Relaxed structures from a DFT study of interstitial C in Zn2SnO4 (P4122)

They can include metastable forms and reference structures, such as a clean host or a free molecule. Learned potentials proposed many of the starting structures, and made any amorphous part.

A periodic cell (CO64Sn16Zn32, charge +2), relaxed in r2SCAN with forces of up to 0.37 eV/Å left:
113
Lattice="6.133 6.133 -8.6148 6.133 -6.133 -8.6148 -6.133 6.133 -8.6148" pbc="T T T"
Zn 4.723 6.118 -23.683
O 6.056 4.557 -23.61
O 4.54 3.172 -21.616
Zn 6.152 4.75 -21.576
O 4.569 6.071 -21.572
O 7.769 3.191 -21.481
Sn 3.078 4.691 -21.535
Zn 4.582 7.682 -20.442
O 6.242 4.503 -19.558
O 2.96 4.498 -19.461
O 6.184 1.541 -19.357
Sn 7.598 3.011 -19.437
O 2.894 1.496 -19.319
O 9.06 1.533 -19.305
O 2.963 7.711 -19.213
Zn 4.629 4.155 -18.534
O 7.704 2.925 -17.36
O 7.67 0.066 -17.29
Zn 6.084 1.298 -17.256
O 1.583 2.873 -17.303
O 1.554 9.085 -17.276
O 10.663 0.056 -17.162
Sn 3.007 1.284 -17.237
Sn 9.173 1.428 -17.223
O 4.506 2.66 -17.17
O 1.652 6.194 -17.234
Zn 0.001 7.476 -17.218
O 4.536 -0.057 -17.147
Sn 3.02 7.674 -17.146
C 5.129 5.17 -16.92
O 4.71 6.39 -16.839
Zn 1.519 4.525 -16.166
Zn 1.529 10.709 -16.098
O 5.734 4.785 -15.809
O 9.302 1.569 -15.154
O -0.087 1.54 -15.129
O 3.139 1.494 -15.143
O 6.063 1.654 -15.118
Sn -1.45 3.037 -15.067
Sn 4.555 2.983 -15.128
Zn -1.383 6.117 -15.074
O -0.058 7.678 -15.137
O 3.227 7.767 -15.095
Sn -1.436 9.183 -15.062
O 9.341 -1.584 -14.984
O 3.193 -1.538 -14.963
O 6.104 -1.486 -14.989
Zn 4.772 0.033 -15.044
O -0.081 4.545 -15.019
O 3.182 4.527 -15
Zn 4.797 6.46 -14.686
Zn 1.502 1.526 -13.987
Zn 7.677 1.54 -13.976
Zn 1.525 7.693 -13.98
O 4.621 3.261 -13.081
O 4.58 -2.892 -12.978
O 4.588 -0.036 -12.96
O -1.625 3.191 -13.005
O -1.623 6.047 -12.995
Sn 3.078 -1.401 -12.888
Zn 6.154 -1.354 -12.865
O 1.575 3.183 -12.854
Zn -0.043 4.749 -12.923
Sn 3.025 4.679 -12.941
O 4.558 6.044 -12.856
O 1.548 6.056 -12.888
O 7.716 -2.921 -12.811
O 1.568 -0.051 -12.83
O 7.726 -0.052 -12.817
O 7.639 3.209 -12.829
Zn 6.063 4.696 -12.719
Zn -1.576 7.651 -11.861
Zn 4.615 1.564 -11.834
O -3.23 4.546 -10.868
O 2.931 4.54 -10.881
O 2.939 -1.592 -10.828
O 6.239 -1.563 -10.777
Zn 1.334 -0.006 -10.761
Sn 1.447 3.053 -10.792
O 0.058 4.544 -10.847
Zn 1.375 6.106 -10.773
O 6.187 -4.582 -10.709
Sn 7.577 -3.098 -10.749
Zn 7.568 -0.011 -10.723
O 6.219 1.547 -10.687
O 2.959 1.596 -10.706
Sn 7.575 3.051 -10.739
O 6.183 4.535 -10.742
O 0.047 1.576 -10.642
Zn 4.602 -1.574 -9.696
Zn -1.561 4.544 -9.738
Zn 4.537 4.575 -9.652
O 1.561 0.137 -8.688
O 1.641 2.993 -8.71
O -4.649 6.129 -8.672
Zn 6.097 -4.762 -8.611
O 4.565 0.041 -8.56
Sn 3.113 1.461 -8.645
O 4.528 -3.212 -8.525
Zn 0.13 1.659 -8.524
O -1.569 2.934 -8.491
O 4.583 2.923 -8.521
Zn 1.842 -1.546 -7.799
Zn 1.579 4.618 -7.513
O 3.213 1.56 -6.561
O 3.175 -1.604 -6.397
O 0 1.715 -6.45
Sn -1.423 3.191 -6.429
Zn 1.631 1.587 -5.337
Sn 3.014 -1.456 -4.33
O 1.459 -0.126 -4.334
Zn -1.563 1.627 -3.171
Zn 1.347 -0.016 -2.163

A periodic cell (CO64Sn16Zn32, charge +4), relaxed in r2SCAN with forces of up to 0.40 eV/Å left:
113
Lattice="6.133 6.133 -8.6148 6.133 -6.133 -8.6148 -6.133 6.133 -8.6148" pbc="T T T"
Zn 4.763 6.113 -23.691
O 4.5 3.172 -21.594
O 4.544 6.052 -21.59
O 7.694 3.191 -21.479
Zn 6.132 4.767 -21.538
O 2.806 4.664 -19.461
Sn 7.483 3.028 -19.415
O 6.135 4.553 -19.448
O 6.173 1.518 -19.315
O 2.94 1.594 -19.292
O 9.072 1.621 -19.287
O 2.974 7.762 -19.295
Zn 4.551 4.553 -18.298
O 1.096 5.92 -17.363
O 1.563 0.065 -17.301
O 1.593 2.904 -17.288
O 7.748 2.942 -17.335
Sn 3.208 7.74 -17.272
O 1.657 9.099 -17.329
O 10.692 0.026 -17.156
O 4.567 0.064 -17.17
Zn -0.006 1.337 -17.21
Sn 3.081 1.416 -17.215
Zn 6.124 1.375 -17.227
Sn 9.171 1.374 -17.21
O 4.483 6.203 -17.201
Zn 0.07 7.939 -17.185
O 4.54 2.935 -17.142
Zn 7.691 4.545 -16.126
Zn 1.582 4.256 -15.889
O -0.055 7.687 -15.192
O 3.184 7.72 -15.226
Zn 4.734 0.019 -15.085
O 9.328 1.538 -15.14
O -0.054 1.551 -15.109
O 3.212 1.58 -15.145
O 6.072 1.56 -15.142
Sn 4.721 3.066 -15.071
Zn 4.728 6.136 -15.077
O 3.222 -1.568 -15.003
Sn -1.458 3.018 -15.016
O -0.084 4.535 -14.992
O 3.231 4.562 -14.97
O 6.069 4.59 -15.037
Zn -1.321 6.135 -14.956
Sn -1.444 9.188 -15.02
O -0.066 10.67 -15.022
Zn 7.682 1.609 -14.052
Zn 1.569 1.539 -13.988
Zn 1.568 7.671 -13.991
Zn 6.152 -1.357 -13.098
O 4.583 -2.901 -12.988
Sn 9.196 -1.457 -12.952
Sn 3.055 -1.439 -12.955
O 7.682 -0.07 -12.959
O -1.589 3.198 -12.975
O 4.589 3.208 -12.995
O 4.57 6.091 -12.985
O 1.567 -0.068 -12.872
O 4.608 -0.099 -12.907
O 7.72 3.224 -12.855
Sn -3.053 4.72 -12.931
Zn 0.015 4.73 -12.89
Sn 3.093 4.694 -12.89
Zn 6.138 4.789 -12.949
O -1.544 6.071 -12.949
O 1.58 6.059 -12.879
O 7.611 -2.861 -12.777
O 1.605 3.19 -12.842
Zn -1.467 1.549 -11.885
Zn 4.605 1.567 -11.847
Zn -1.558 7.663 -11.816
Zn 4.562 7.684 -11.848
Zn 7.745 0.236 -11.052
O 2.796 -1.559 -10.906
O -3.194 4.594 -10.861
Zn 1.352 -0.022 -10.778
Sn 1.437 3.061 -10.79
Sn 7.589 3.161 -10.806
O 0.071 4.548 -10.839
O 2.929 4.548 -10.835
O 6.186 4.6 -10.821
Zn 1.376 6.114 -10.782
O 6.18 -4.467 -10.699
Sn 7.631 -3.079 -10.721
O 0.084 1.538 -10.682
O 6.279 1.571 -10.666
O 2.984 1.57 -10.64
O 6.073 -1.491 -10.226
Zn 4.083 -1.992 -9.676
Zn -1.526 4.638 -9.723
Zn 4.563 4.611 -9.717
C 6.105 -0.645 -9.23
O 4.958 -0.252 -8.764
O 1.668 0.036 -8.662
O 1.545 2.949 -8.703
O 1.539 6.181 -8.694
Zn 0.03 1.339 -8.601
Sn 2.993 1.538 -8.599
O 4.561 -3.311 -8.462
O 4.544 2.904 -8.522
O -1.482 2.997 -8.534
Zn 1.543 4.6 -7.567
Zn -4.564 4.657 -7.495
O 3.258 1.492 -6.575
O -0.057 1.562 -6.534
O -0.068 4.583 -6.461
O 3.25 -1.551 -6.399
Sn -1.419 3.077 -6.45
O 3.175 4.49 -6.386
Zn 1.527 1.552 -5.37
O 1.578 -0.035 -4.244
Zn 1.363 0.044 -2.164

A periodic cell (CO64Sn16Zn32), relaxed in r2SCAN with forces of up to 0.34 eV/Å left:
113
Lattice="6.133 6.133 -8.6148 6.133 -6.133 -8.6148 -6.133 6.133 -8.6148" pbc="T T T"
Zn 4.763 6.191 -23.655
O 6.076 4.649 -23.614
O 4.562 3.273 -21.582
O 4.573 6.115 -21.564
Sn 3.069 4.757 -21.504
Zn 6.132 4.778 -21.522
O 7.714 3.234 -21.43
Sn 7.55 3.066 -19.374
O 2.928 4.584 -19.441
O 6.191 4.574 -19.426
O 2.955 1.557 -19.301
O 6.194 1.561 -19.329
O 9.084 1.595 -19.296
O 2.927 7.72 -19.294
Zn 4.58 4.585 -18.297
O 1.568 0.07 -17.289
O 1.585 2.944 -17.345
O 7.715 2.904 -17.311
O 1.57 6.26 -17.252
O 1.625 9.111 -17.305
O 10.688 0.016 -17.161
O 4.551 0.067 -17.17
Zn 6.121 1.377 -17.229
Sn 9.179 1.372 -17.209
Sn 3.057 1.452 -17.223
O 4.571 6.194 -17.167
Sn 3.102 7.584 -17.234
O 4.559 2.929 -17.143
Zn 0.122 7.741 -17.043
Zn 1.532 4.595 -16.176
Zn 7.683 4.565 -16.161
O 3.194 1.582 -15.155
O 3.239 7.709 -15.154
Zn 4.744 0.012 -15.078
O -0.056 1.605 -15.131
O 6.069 1.565 -15.132
O 9.337 1.596 -15.149
Sn -1.429 3.113 -15.118
Sn 4.693 3.067 -15.07
Zn 4.773 6.126 -15.08
O 3.213 -1.571 -14.995
O 6.073 -1.559 -15.018
O 9.328 -1.505 -14.964
O 3.201 4.552 -14.996
O 6.076 4.556 -15.015
O 0.06 7.92 -14.966
Sn -1.446 9.285 -15.041
O -0.007 4.556 -14.941
Zn -1.151 6.303 -14.856
Zn 1.543 1.581 -13.989
Zn 7.692 1.572 -14.004
Zn 1.671 7.716 -13.912
O 4.527 -2.935 -12.995
Zn 6.167 -1.354 -12.979
O 4.566 -0.056 -12.974
O -1.59 3.223 -13.026
O 4.561 3.196 -13.002
O 4.571 6.052 -12.987
O 7.779 -2.928 -12.865
Sn 3.049 -1.409 -12.941
O 1.559 -0.036 -12.86
Zn 0.013 4.698 -12.88
Sn 3.069 4.68 -12.924
Zn 6.142 4.747 -12.924
O -1.545 6.08 -12.925
O 7.697 -0.014 -12.837
O 1.577 3.209 -12.821
O 7.708 3.208 -12.84
O 1.585 6.069 -12.845
Zn 4.587 7.645 -11.877
Zn -1.547 7.738 -11.851
Zn -1.562 1.603 -11.843
Zn 4.57 1.555 -11.822
O 6.244 -1.65 -10.983
O 2.903 -1.594 -10.879
O -3.2 4.551 -10.865
Sn 7.633 -3.099 -10.81
Zn 1.354 0.022 -10.76
Sn 1.446 3.068 -10.751
Sn 7.57 3.057 -10.776
O 0.064 4.561 -10.803
O 2.937 4.562 -10.847
O 6.201 4.561 -10.827
Zn 1.371 6.128 -10.773
O 6.203 -4.565 -10.735
Zn 7.436 -0.014 -10.708
O 0.042 1.594 -10.701
O 2.897 1.588 -10.726
O 6.169 1.575 -10.63
Zn 4.577 -2.203 -10.155
Zn -1.567 4.588 -9.69
Zn 4.588 4.559 -9.689
O 5.099 -0.891 -8.838
O 1.495 0.041 -8.67
O 1.613 2.921 -8.681
O 1.538 6.165 -8.671
Zn 6.126 -4.794 -8.616
O 4.563 -3.363 -8.558
Zn 0.001 1.386 -8.604
Sn 3.064 1.408 -8.604
O -1.555 2.941 -8.521
O 4.626 2.974 -8.482
C 4.739 0.127 -8.262
Zn -4.581 4.612 -7.51
Zn 1.568 4.559 -7.522
O -0.049 1.572 -6.498
O 3.234 1.654 -6.478
O 3.21 -1.56 -6.398
Sn -1.426 3.065 -6.449
Zn 1.587 1.566 -5.388
Sn 3.068 -1.425 -4.328
O 1.573 -0.057 -4.256
Zn 1.394 -0.021 -2.154

A periodic cell (CO64Sn16Zn32, charge +1, atomic moments summing to 0.8 μB), relaxed in r2SCAN with forces of up to 0.16 eV/Å left:
113
Lattice="6.133 6.133 -8.6148 6.133 -6.133 -8.6148 -6.133 6.133 -8.6148" pbc="T T T"
Zn 4.769 6.184 -23.656
O 6.087 4.624 -23.611
O 4.573 3.255 -21.578
O 4.579 6.107 -21.569
Sn 3.074 4.749 -21.506
Zn 6.138 4.79 -21.5
O 7.705 3.225 -21.442
Sn 7.555 3.063 -19.375
O 2.938 4.582 -19.442
O 6.216 4.588 -19.406
O 2.946 1.552 -19.293
O 6.202 1.563 -19.321
O 9.099 1.601 -19.292
O 2.928 7.716 -19.293
Zn 4.59 4.571 -18.297
O 7.675 0.046 -17.288
O 1.563 0.077 -17.29
O 7.73 2.919 -17.309
O 1.586 2.951 -17.337
O 1.622 9.117 -17.307
O 10.691 0.014 -17.153
O 4.553 0.068 -17.167
Zn 6.122 1.381 -17.225
Sn 9.183 1.378 -17.203
Sn 3.061 1.451 -17.216
O 4.572 6.187 -17.17
O 1.541 6.264 -17.249
Sn 3.098 7.578 -17.233
O 4.563 2.926 -17.142
Zn 0.131 7.774 -17.105
Zn 1.555 4.595 -16.162
O 3.201 1.583 -15.151
O 3.224 7.711 -15.157
Zn 4.744 0.016 -15.073
O -0.052 1.605 -15.124
O 6.077 1.563 -15.129
O 9.343 1.602 -15.143
Sn -1.426 3.105 -15.099
Sn 4.706 3.064 -15.072
Zn 4.77 6.122 -15.08
O 3.213 -1.571 -14.999
O 6.069 -1.556 -15.009
O 9.338 -1.528 -14.965
O 3.206 4.549 -14.994
O -0.048 4.606 -14.981
O 6.085 4.56 -15.022
O -0.006 7.816 -15.047
Sn -1.434 9.278 -15.02
Zn -1.268 6.263 -14.835
Zn 1.555 1.571 -13.994
Zn 7.693 1.566 -14.003
Zn 1.63 7.711 -13.941
O 4.532 -2.939 -12.998
Zn 6.167 -1.355 -12.975
O 4.565 -0.057 -12.966
O -1.578 3.222 -13.017
O 4.558 3.195 -13
O 4.575 6.044 -12.995
O 7.782 -2.935 -12.864
Sn 3.053 -1.416 -12.949
Sn -3.062 4.701 -12.923
Zn 0.011 4.714 -12.886
Sn 3.067 4.684 -12.925
Zn 6.143 4.741 -12.927
O -1.555 6.084 -12.899
O 1.577 6.07 -12.855
O 1.573 -0.033 -12.845
O 7.704 -0.021 -12.836
O 1.575 3.204 -12.823
O 7.713 3.208 -12.841
Zn 4.59 7.632 -11.897
Zn -1.555 1.59 -11.836
Zn 4.573 1.554 -11.829
Zn -1.549 7.735 -11.817
O 6.25 -1.645 -10.971
O 2.929 -1.611 -10.882
O -3.203 4.553 -10.857
Sn 7.64 -3.097 -10.804
Sn 1.431 3.079 -10.758
Sn 7.58 3.063 -10.78
O 0.056 4.567 -10.81
O 2.93 4.559 -10.848
O 6.199 4.557 -10.823
Zn 1.373 6.131 -10.774
O 6.191 -4.549 -10.732
Zn 1.399 0.017 -10.748
Zn 7.46 -0.01 -10.72
O 0.064 1.576 -10.696
O 2.933 1.598 -10.644
O 6.169 1.576 -10.624
Zn 4.602 -2.313 -10.215
Zn -1.566 4.592 -9.683
Zn 4.581 4.575 -9.702
O 5.045 -0.874 -8.893
O 1.565 2.978 -8.674
Zn 6.13 -4.789 -8.61
O 1.59 0.081 -8.644
Zn -0.008 1.367 -8.614
Sn 3.011 1.543 -8.56
O 4.571 -3.35 -8.548
O -1.558 2.932 -8.527
O 4.594 2.951 -8.483
C 4.691 0.119 -8.344
Zn 1.566 -1.567 -7.537
Zn -4.57 4.624 -7.517
Zn 1.558 4.606 -7.499
O -0.047 1.568 -6.514
O 3.239 1.619 -6.493
Sn -1.425 3.067 -6.456
O 3.242 -1.518 -6.395
Zn 1.563 1.557 -5.375
O 1.573 -0.063 -4.252
Zn 1.381 -0.015 -2.151

A periodic cell (CO64Sn16Zn32, charge +3, atomic moments summing to 0.7 μB), relaxed in r2SCAN with forces of up to 0.41 eV/Å left:
113
Lattice="6.133 6.133 -8.6148 6.133 -6.133 -8.6148 -6.133 6.133 -8.6148" pbc="T T T"
Zn 4.765 6.115 -23.692
O 4.507 3.176 -21.599
O 4.547 6.056 -21.595
O 7.692 3.191 -21.48
Zn 6.133 4.768 -21.538
O 6.131 4.548 -19.451
O 2.816 4.659 -19.459
Sn 7.483 3.026 -19.418
O 6.17 1.513 -19.314
O 2.94 1.598 -19.292
O 9.07 1.617 -19.285
O 2.983 7.783 -19.32
Zn 4.551 4.558 -18.295
O 1.074 5.881 -17.362
O 1.561 0.071 -17.302
O 1.591 2.904 -17.289
O 7.745 2.939 -17.334
Sn 3.191 7.716 -17.271
O 1.651 9.131 -17.33
O 10.692 0.024 -17.156
O 4.567 0.061 -17.17
Zn -0.008 1.34 -17.212
Sn 3.081 1.417 -17.215
Zn 6.125 1.371 -17.225
Sn 9.168 1.368 -17.209
O 4.513 6.196 -17.193
Zn 0.084 7.934 -17.188
O 4.545 2.933 -17.141
Zn 7.687 4.551 -16.129
Zn 1.577 4.262 -15.892
O -0.048 7.684 -15.195
O 3.197 7.728 -15.199
Zn 4.737 0.02 -15.083
O 9.325 1.541 -15.14
O -0.053 1.554 -15.111
O 3.212 1.582 -15.147
O 6.074 1.562 -15.142
Sn 4.72 3.065 -15.067
Zn 4.734 6.142 -15.077
O 3.222 -1.563 -15
Sn -1.458 3.019 -15.019
O -0.086 4.536 -14.983
O 3.228 4.563 -14.97
O 6.069 4.588 -15.033
Zn -1.321 6.141 -14.958
Sn -1.441 9.19 -15.035
O -0.063 10.676 -15.015
Zn 1.569 1.542 -13.989
Zn 7.683 1.612 -14.042
Zn 1.572 7.671 -13.992
Zn 6.153 -1.354 -13.085
O 4.585 -2.892 -12.98
Sn 9.194 -1.45 -12.952
Sn 3.052 -1.432 -12.952
O -1.59 3.205 -12.979
O 4.587 3.21 -12.994
O 4.569 6.093 -12.984
O 1.563 -0.062 -12.872
O 4.605 -0.093 -12.914
O 7.681 -0.063 -12.95
O 7.717 3.233 -12.858
Sn -3.056 4.727 -12.933
Zn 0.014 4.73 -12.885
Sn 3.092 4.696 -12.89
Zn 6.138 4.792 -12.948
O -1.541 6.074 -12.949
O 1.578 6.06 -12.874
O 7.616 -2.86 -12.779
O 1.602 3.194 -12.843
Zn -1.47 1.553 -11.886
Zn 4.611 1.566 -11.843
Zn -1.561 7.669 -11.82
Zn 4.562 7.689 -11.849
Zn 7.764 0.237 -11.034
O 2.786 -1.559 -10.907
O -3.193 4.607 -10.863
Zn 1.344 -0.021 -10.777
Sn 1.44 3.057 -10.783
Sn 7.59 3.162 -10.804
O 0.069 4.546 -10.834
O 2.93 4.552 -10.835
O 6.185 4.607 -10.829
Zn 1.378 6.109 -10.778
O 6.177 -4.471 -10.698
Sn 7.626 -3.076 -10.725
O 0.082 1.54 -10.687
O 2.979 1.57 -10.659
O 6.28 1.566 -10.66
O 6.061 -1.5 -10.258
Zn 4.067 -2 -9.678
Zn -1.531 4.625 -9.716
Zn 4.568 4.602 -9.715
C 6.088 -0.683 -9.235
O 4.939 -0.299 -8.763
O 1.656 0.033 -8.667
O 1.557 2.938 -8.701
O 1.536 6.173 -8.689
Zn 0.03 1.343 -8.601
Sn 3.013 1.524 -8.608
O 4.558 -3.317 -8.464
O 4.559 2.913 -8.527
O -1.496 2.986 -8.531
Zn 1.546 4.584 -7.561
Zn -4.565 4.657 -7.497
O 3.259 1.496 -6.564
O -0.05 1.564 -6.53
O -0.065 4.588 -6.454
O 3.249 -1.551 -6.402
Sn -1.409 3.08 -6.45
O 3.18 4.498 -6.385
Zn 1.538 1.562 -5.376
O 1.577 -0.028 -4.246
Zn 1.363 0.047 -2.165

A periodic cell (CO64Sn16Zn32, charge +1, atomic moments summing to 0.8 μB), relaxed in r2SCAN with forces of up to 0.23 eV/Å left:
113
Lattice="6.133 6.133 -8.6148 6.133 -6.133 -8.6148 -6.133 6.133 -8.6148" pbc="T T T"
Zn 4.789 6.14 -23.705
O 4.57 3.282 -21.647
O 4.574 6.038 -21.624
Zn 6.147 4.755 -21.548
O 7.724 3.229 -21.448
Zn 4.591 7.374 -20.253
O 2.941 4.596 -19.488
Sn 7.597 3.08 -19.378
O 6.191 4.532 -19.431
O 6.26 1.519 -19.348
O 2.946 1.633 -19.283
O 9.117 1.626 -19.279
O 2.937 7.745 -19.276
Zn 4.573 4.583 -18.302
O 7.72 0.085 -17.328
O 1.597 2.966 -17.315
O 7.732 2.954 -17.3
O 1.563 6.22 -17.29
O 1.578 9.081 -17.311
O 1.567 0.107 -17.25
O 4.583 0.084 -17.179
O 10.692 0.095 -17.186
Zn 6.153 1.386 -17.231
Sn 3.074 1.468 -17.223
Sn 9.218 1.487 -17.186
O 4.593 2.933 -17.156
O 4.555 6.197 -17.173
Sn 3.06 7.582 -17.214
Zn 1.596 4.603 -16.188
O -0.017 1.57 -15.178
O 3.249 1.589 -15.162
O -0.062 7.706 -15.155
O 3.227 7.723 -15.154
Zn 4.8 0.029 -15.072
O 6.13 1.592 -15.125
O 9.384 1.621 -15.12
Sn 4.741 3.08 -15.09
O -0.074 4.646 -15.117
Zn 4.767 6.146 -15.066
Sn -1.437 9.217 -15.093
O 3.221 -1.567 -15.006
O 9.332 -1.552 -15.031
O 6.096 -1.549 -15.039
Sn -1.36 3.072 -15.044
O 3.229 4.57 -15.011
O 6.107 4.59 -15.018
O -0.05 10.703 -15.043
Zn 1.588 7.819 -14.068
Zn 1.582 1.543 -14.025
Zn 7.734 1.637 -13.95
Zn -0.016 5.437 -13.291
O -1.694 6.503 -13.137
O 4.565 -2.905 -13.014
Sn 9.182 -1.413 -12.964
O 4.58 -0.043 -12.99
O 4.601 3.228 -13.02
Sn 3.078 4.678 -12.951
O 4.557 6.075 -12.965
Sn 3.079 -1.413 -12.936
Zn 6.142 -1.349 -12.923
O 1.572 -0.059 -12.874
O 7.707 -0.019 -12.87
O -1.112 2.75 -12.902
O 1.671 3.176 -12.88
Zn 6.156 4.773 -12.93
O 1.66 6.181 -12.872
O 7.709 -2.895 -12.839
O 7.836 3.293 -12.802
Sn -3.005 4.944 -12.792
C -1.059 3.971 -12.32
Zn 4.6 1.578 -11.875
Zn -1.541 7.883 -11.777
O -0.486 4.047 -11.063
O 2.944 -1.56 -10.856
Sn 1.381 2.974 -10.885
O 2.782 4.585 -10.871
Sn 7.584 -3.03 -10.767
O 6.203 -1.537 -10.824
Zn 7.518 0.03 -10.773
Sn 7.549 3.105 -10.765
O 6.119 4.572 -10.831
Zn 1.584 6.233 -10.794
O 6.189 -4.516 -10.702
Zn 1.44 -0.076 -10.725
O 2.945 1.595 -10.732
O 6.204 1.59 -10.733
O -3.35 4.694 -10.721
O 0.117 1.407 -10.638
Zn 4.593 -1.541 -9.693
Zn 4.517 4.612 -9.693
Zn -1.789 4.57 -9.532
O 1.527 2.985 -8.813
Sn 3.052 1.518 -8.677
Zn 6.136 -4.706 -8.62
O 1.625 0.06 -8.625
O 4.544 0.12 -8.626
Zn 0.024 1.338 -8.578
Zn 6.135 1.41 -8.632
O 4.547 2.973 -8.558
O 4.564 -3.158 -8.497
O -1.58 2.922 -8.51
Zn 1.564 4.593 -7.58
Zn 1.617 -1.548 -7.489
Zn -4.572 4.601 -7.544
Zn 4.584 0.05 -6.615
O 3.151 1.657 -6.622
O -0.049 1.577 -6.517
Sn -1.41 3.083 -6.457
O 3.287 -1.591 -6.245
Zn 1.567 1.607 -5.387
O 1.525 0.016 -4.227
Zn -1.529 1.583 -3.257
Zn 1.268 0.022 -2.094

A periodic cell (CO64Sn16Zn32), relaxed in r2SCAN with forces of up to 0.56 eV/Å left:
113
Lattice="6.133 6.133 -8.6148 6.133 -6.133 -8.6148 -6.133 6.133 -8.6148" pbc="T T T"
O 6.126 4.535 -23.514
Zn 4.878 6.244 -23.435
O 4.523 3.206 -21.651
O 7.713 3.2 -21.463
Zn 6.14 4.699 -21.486
O 4.567 6.059 -21.496
O 2.92 4.556 -19.495
O 6.178 1.571 -19.353
O 9.018 1.589 -19.379
Sn 7.57 3.054 -19.399
O 6.201 4.553 -19.428
O 2.933 1.595 -19.339
O 2.921 7.707 -19.316
Zn 4.563 4.593 -18.327
O 1.645 0.123 -17.299
Sn 9.184 1.417 -17.263
Sn 3.133 1.458 -17.28
O 7.743 2.924 -17.32
O 1.646 2.988 -17.344
O 1.549 6.216 -17.312
O 1.566 9.086 -17.344
O 4.59 0.057 -17.2
Zn 6.138 1.379 -17.245
O 4.598 2.942 -17.167
O 4.539 6.206 -17.196
Sn 3.046 7.592 -17.241
Zn 0.15 1.629 -17.127
O 11.523 -0.245 -16.816
Zn 1.537 4.618 -16.171
Zn 7.676 4.58 -16.172
O 3.235 1.584 -15.197
O -0.074 7.715 -15.158
O 3.193 7.721 -15.177
Zn 4.768 -0.004 -15.109
O 6.088 1.572 -15.141
O 9.399 1.556 -15.137
O -0.019 1.668 -15.074
Sn -1.458 3.114 -15.074
Sn 4.713 3.067 -15.093
Zn 4.74 6.145 -15.099
Zn -1.394 6.167 -15.086
Sn -1.427 9.236 -15.116
O 3.201 -1.573 -15.015
O 9.368 -1.522 -15.035
O -0.078 4.608 -15.046
O 3.201 4.558 -15.05
O 6.066 4.581 -15.038
Zn 1.628 1.551 -14.001
Zn 7.712 1.561 -14.022
Zn 1.538 7.708 -14.025
O 4.556 -2.934 -13.025
Sn 9.187 -1.443 -12.952
O 4.56 -0.071 -13.011
O -1.602 3.233 -13.01
O 4.521 3.204 -13.035
Sn 3.009 4.696 -13.004
Zn 6.117 4.772 -12.958
O -1.593 6.092 -13.001
O 4.53 6.063 -13.004
O 7.696 -2.926 -12.869
Sn 3.06 -1.445 -12.943
Zn 6.126 -1.375 -12.945
O 1.572 -0.061 -12.874
O 7.7 -0.062 -12.896
O 1.525 3.193 -12.905
O 7.728 3.203 -12.874
Zn -0.032 4.774 -12.945
O 1.528 6.08 -12.926
Zn 4.563 1.537 -11.893
Zn -1.557 7.708 -11.88
Zn 4.56 7.675 -11.856
Zn -1.575 1.6 -11.844
O 2.815 4.505 -10.984
O 2.929 -1.578 -10.867
O 6.203 4.52 -10.916
O -3.219 4.566 -10.865
O 0.019 4.556 -10.865
Sn 7.57 -3.072 -10.808
O 6.192 -1.572 -10.847
Zn 1.387 -0.013 -10.785
Zn 7.507 -0.007 -10.792
O 6.181 1.559 -10.755
Sn 1.385 3.045 -10.829
Sn 7.577 3.049 -10.807
Zn 1.355 6.124 -10.803
O 6.174 -4.56 -10.668
O 0.042 1.54 -10.732
O 2.922 1.58 -10.717
Zn 4.49 4.241 -10.006
Zn 4.576 -1.562 -9.711
Zn -1.569 4.578 -9.709
C 4.391 5.881 -8.942
O 1.543 0.057 -8.689
O 1.568 2.923 -8.746
O 1.486 6.18 -8.708
O 4.539 0.041 -8.574
Zn -0.018 1.381 -8.631
Sn 3.043 1.422 -8.639
Zn 6.11 1.367 -8.646
O -1.585 2.93 -8.55
O 4.566 2.853 -8.575
O 4.613 -3.192 -8.521
Zn -4.612 4.62 -7.564
Zn 1.549 4.574 -7.59
O 3.191 1.61 -6.572
O -0.069 1.566 -6.537
Sn -1.439 3.073 -6.481
O 3.177 -1.553 -6.389
O -0.053 4.559 -6.425
Zn 1.553 1.561 -5.411
Sn 3.04 -1.405 -4.315
O 1.541 -0.034 -4.252
Zn 1.339 -0.007 -2.121
